Calculated properties

Zr₄C₂O (C2/m, monoclinic) / r²SCAN / absorption cross section per unit volume of a small sphere in water from 400 to 700 nm: 16 μm²/μm³ / absorption cross section per unit volume of a small sphere in water from 700 to 1350 nm: 5.6 μm²/μm³